Computed values

Compound & Symmetry & System & Theory & Remark & Q (V_N mechanism, equilibrium, Ta-rich, from the most stable site) [eV] & Activation energy for N-vacancy-mediated diffusion at equilibrium under N-rich conditions, referenced to the most stable site [eV] \\
\hline
TaN (tantalum nitride) & P-6m2, hexagonal & Os solute, rich limits from the elemental reference phases or the onset of spontaneous vacancy formation, neglecting secondary compound phases & PBEsol on r2SCAN geometries & the same calculation in r2SCAN missed its lab check; may not be converged with the cell's size; this route is in doubt & 8.49 & 16.49 \\